Calculated properties

| compound | symmetry | system | theory | remark | result | experimental value |
|---|---|---|---|---|---|---|
| ZnSn4SeTe4 | I4mm, No. 107 | - | PET-MAD-S 1.6 (machine-learned potential) | without LO-TO splitting | top optical phonon 145 cm⁻¹ | - |
| Y6ScGaN8 | P2/m, No. 10 | - | PET-MAD-S 1.6 (machine-learned potential) | - | energy of formation -1.7 eV per atom | - |
| Al2NP | P3m1 | at 4.5 GPa | DFT (LDA) | - | volume 14 Å³ per atom | - |
| Bi2SbSe3 | P3m1, No. 156 | -1% (0001) biaxial strain | PET-OMAD-S+D3(BJ) (machine-learned potential) | - | volume 27 Å³ per atom | - |
| Cd2MnSiO6 | Fm-3m, No. 225 | - | MACE-MPA-0 (machine-learned potential) | not the ground state | shear modulus (Hill average) 69.83 GPa; Young's modulus (Hill average) 184.2 GPa; elastic constant C11 215.1 GPa; elastic constant C12 146.7 GPa; elastic constant C44 112.2 GPa; Poisson's ratio (Hill average) 0.319 | - |
| NiAl3 | R-3m, No. 166 | +0.75% (0001) biaxial strain | DFT-PBE | doubtful | mean Fermi velocity 6.511 10⁵ m/s | - |
| MoReSe4 | P-6m2, No. 187 | - | PET-MAD-S 1.6 (machine-learned potential) | doubtful: it includes the strain energy of another functional's geometry | energy of formation -0.4 eV per atom | - |
| LiInTe2 | R3m, No. 160 | - | DFT-r2SCAN | - | hole mass (harmonic mean over directions) 0.416 m_e | - |
| zinc-blende Sn0.5Si0.5 | - | -1.5% (111) biaxial strain | DFT-PBEsol | - | volume 26 Å³ per atom | - |
| Mg2ZnO3 | Immm, No. 71 | (010) biaxial strain, ε_∥ = +2%, ε_⊥ = 0 | PET-MAD-S 1.6 (machine-learned potential) | - | energy relative to the unstrained cell 8.201 meV/atom; mean in-plane stress, positive in tension 6.576 GPa | - |
| Y2AgCuCl8 | P-4 | - | PW91 | - | mean electron mass 1.35 electron masses | - |
| AgCuAl2 | P3m1, No. 156 | - | MACE-MPA-0 (machine-learned potential) | - | energy of formation 0.0 eV per atom | - |
| TaVO5 | P21/m, No. 11 | at p = 3 GPa | r²SCAN+rVV10 | doubtful | mean electron mass 3.51 electron masses | - |
| Ni3Cu3Sn2 | Pm, No. 6 | (001) biaxial strain, ε_∥ = +3%, ε_⊥ = 0 | PET-OMat-S (machine-learned potential) | - | energy relative to the unstrained cell 21.44 meV/atom; mean in-plane stress, positive in tension 7.706 GPa | - |
| tetragonal ZrO2 | - | -2.4% (110) biaxial strain | mBJ | doubtful | hole mass (harmonic mean over directions) 1.380 m_e | - |
| fluorite-type BaF2 | - | - | HSE06@PBE | - | calculated band gap 8.7 eV | band gap 11.0 eV (cubic fluorite) |